Simulation summary

Within PBE linear response, mean field, MnRuAl (Cmmm) (transition: Curie) is found to have a mean-field Curie temperature from linear-response theory of 680 K.

TiMnCo₂H (Immm) (transition: Curie) was studied in r2SCAN linear response, mean field, where its mean-field Curie temperature from linear-response theory equals 1635 K.

Within r2SCAN linear response, half-Heusler MnNiSb (transition: Curie) is found to have a mean-field Curie temperature from linear-response theory of 1208 K, a Curie-Weiss temperature from linear response of 1208 K, a magnon bandwidth from linear-response theory of 199 meV and a linear-response spin-wave stiffness constant of 333 meV Å². Experiment gives it a Curie-Weiss temperature of 910 K.

Within r2SCAN+U linear response, CoFe₃O₆ (Cm) (transition: Curie) is found to have a mean-field Curie temperature from linear-response theory of 899 K.

BaLaMn₂O₆ (Fm3̄m) (transition: Curie) was studied in PBE+U linear response, mean field, where its mean-field Curie temperature from linear-response theory equals 641 K.

Within r2SCAN linear response, mean field, Sr2CrRuO6 (Fm-3m) (transition: Curie) is found to have a mean-field Curie temperature from linear-response theory of 831 K.

Within r2SCAN linear response, CsPdF₃ (R3̄m) (transition: Curie) is found to have a mean-field Curie temperature from linear-response theory of 766 K, a Curie-Weiss temperature from linear response of -402 K and a magnon bandwidth from linear-response theory of 344 meV.

Within PBE linear response, mean field, NiCo₂FeSe₄ (I4̄) (transition: Curie) is found to have a mean-field Curie temperature from linear-response theory of 566 K.

ZrMn₂Si₂ (I4/mmm) (transition: Curie) was studied in PBE linear response, mean field, where its mean-field Curie temperature from linear-response theory equals 629 K.

LuHfFe₄ (F4̄3m) (transition: Curie) was studied in PBE linear response, mean field, where its mean-field Curie temperature from linear-response theory equals 1156 K.

CsCoFeO₄ (I4̄) (transition: Curie) was studied in r2SCAN linear response, mean field, where its mean-field Curie temperature from linear-response theory equals 2415 K.

CuMnOF₂ (C2) (transition: Curie) was studied in r2SCAN+U linear response, where its mean-field Curie temperature from linear-response theory equals 431 K, its Curie-Weiss temperature from linear response equals -106 K and its magnon bandwidth from linear-response theory equals 292 meV.